Computed values

Task: estimate the r²SCAN result for SrZn2Ga6 in P4/mmm, no. 123.
Answer: PDOS(EF) of strontium 4d orbitals per eV per atom of Sr 0.27, PDOS(EF) of zinc 3d orbitals per eV per atom of Zn 0.011, PDOS(EF) of gallium 4s orbitals per eV per atom of Ga 0.080 and PDOS(EF) of gallium 4p orbitals per eV per atom of Ga 0.27

Q: What does r²SCAN give for Ta4FeP in P4/mcc, no. 124?
A: The PDOS(EF) of tantalum 5d orbitals per eV per atom of Ta is 0.48, the PDOS(EF) of iron 3d orbitals per eV per atom of Fe is 0.54 and the PDOS(EF) of phosphorus 3p orbitals per eV per atom of P is 0.048.

Task: estimate the r²SCAN result for Co2Pd in P-3m1.
Answer: PDOS(EF) of cobalt 3d orbitals per eV per atom of Co 0.78 and PDOS(EF) of palladium 4d orbitals per eV per atom of Pd 0.52

Task: estimate the r2SCAN+rVV10 result for Sr2MnAlSe5 in Cmc21, no. 36.
Answer: PDOS(EF) of strontium 4d orbitals per eV per atom of Sr 0.090, PDOS(EF) of manganese 3d orbitals per eV per atom of Mn 0.72, PDOS(EF) of aluminum 3p orbitals per eV per atom of Al 0.028 and PDOS(EF) of selenium 4p orbitals per eV per atom of Se 0.48

Task: estimate the r²SCAN result for Hf3Pd12Ag in P4/mmm, no. 123.
Answer: PDOS(EF) of hafnium 5d orbitals per eV per atom of Hf 0.23, PDOS(EF) of palladium 4d orbitals per eV per atom of Pd 0.20 and PDOS(EF) of silver 4d orbitals per eV per atom of Ag 0.11

Q: What does r²SCAN give for Sr2MgNi4Ge3 in P-4m2?
A: The PDOS(EF) of strontium 4d orbitals per eV per atom of Sr is 0.49, the PDOS(EF) of nickel 3d orbitals per eV per atom of Ni is 0.71, the PDOS(EF) of germanium 4s orbitals per eV per atom of Ge is 0.038 and the PDOS(EF) of germanium 4p orbitals per eV per atom of Ge is 0.64.

Q: What does r²SCAN give for Ca2Ir4CuGe3 in P-4m2, no. 115?
A: The PDOS(EF) of calcium 3d orbitals per eV per atom of Ca is 0.20, the PDOS(EF) of iridium 5d orbitals per eV per atom of Ir is 0.37, the PDOS(EF) of copper 3d orbitals per eV per atom of Cu is 0.21, the PDOS(EF) of germanium 4s orbitals per eV per atom of Ge is 0.050 and the PDOS(EF) of germanium 4p orbitals per eV per atom of Ge is 0.25.

Q: What does r²SCAN give for Fe6Ge2N in P4/mmm, no. 123?
A: The PDOS(EF) of iron 3d orbitals per eV per atom of Fe is 0.52, the PDOS(EF) of germanium 4s orbitals per eV per atom of Ge is 0.052, the PDOS(EF) of germanium 4p orbitals per eV per atom of Ge is 0.23 and the PDOS(EF) of nitrogen 2p orbitals per eV per atom of N is 0.082.

Q: What does r²SCAN give for Y5Fe2Bi in I4/mcm, no. 140?
A: The PDOS(EF) of yttrium 4d orbitals per eV per atom of Y is 0.44, the PDOS(EF) of iron 3d orbitals per eV per atom of Fe is 0.24, the PDOS(EF) of bismuth 6s orbitals per eV per atom of Bi is 0.004 and the PDOS(EF) of bismuth 6p orbitals per eV per atom of Bi is 0.064.

Task: estimate the r²SCAN result for CaRhPtGa2 in P4/nmm, no. 129.
Answer: PDOS(EF) of calcium 3d orbitals per eV per atom of Ca 0.23, PDOS(EF) of rhodium 4d orbitals per eV per atom of Rh 0.30, PDOS(EF) of platinum 5d orbitals per eV per atom of Pt 0.23, PDOS(EF) of gallium 4s orbitals per eV per atom of Ga 0.063 and PDOS(EF) of gallium 4p orbitals per eV per atom of Ga 0.39

Task: estimate the r²SCAN result for SrRuRhP2 in I-4m2.
Answer: PDOS(EF) of strontium 4d orbitals per eV per atom of Sr 0.34, PDOS(EF) of ruthenium 4d orbitals per eV per atom of Ru 0.34, PDOS(EF) of rhodium 4d orbitals per eV per atom of Rh 0.21 and PDOS(EF) of phosphorus 3p orbitals per eV per atom of P 0.21

Task: estimate the r²SCAN result for Sr2Au6Al in Fm-3m, no. 225.
Answer: PDOS(EF) of strontium 4d orbitals per eV per atom of Sr 0.35, PDOS(EF) of gold 5d orbitals per eV per atom of Au 0.048 and PDOS(EF) of aluminum 3p orbitals per eV per atom of Al 0.27